{"compound": "bare Co(0001)", "system": "ordered monolayer of the alkyne C6H10 (R-C≡CH → RCC* + ½ H2, R = butyl), 5.44 molecules per nm², 2 per cell", "method": "optB88-vdW on rev-vdW-DF2 geometries", "remark": "not checked against measurements; uncertain by about 0.2 μB", "coating-induced spin moment change of the ferromagnetic slab [μB per molecule]": -1.8}